Computed values

Within r²SCAN, a neutral Si vacancy in YNiCuSi2 (I-4m2) (25-atom cell) is found to have an average outward breathing displacement of the defect's nearest neighbours of -0.045 Å and a maximum atomic displacement in the host lattice of 0.205 Å.